With LDA, we obtain for PbCd5S2Se4 in Cm (uniaxial ε_[010] = +1.5%, ε⊥ = 0) a computed minimum direct band gap of 1.086 eV.